transition-state theory on rev-vdW-DF2//r2SCAN+rVV10 (no better than guessing on published processes) run on bare Cu(111) versus bare amorphous Al2O3, initial uptake of tetrakis(ethylmethylamido)hafnium with no inhibitor, at 10 Pa precursor (remark: this method missed its lab check on sticking probabilities; first steps on ideal surfaces, not a film's selectivity; one patch of a glass that a learned potential made; this approach missed its lab check on selectivity; uptake on Cu(111) may be too high; uptake on bare Al2O3 may be too high) finished: log10 of the uptake rate on Cu(111) over that on bare Al2O3 (150 °C) = 0.0, log10 of the uptake rate on Cu(111) over that on bare Al2O3 (250 °C) = -0.4, log10 of the uptake rate on Cu(111) over that on bare Al2O3 (350 °C) = -1.5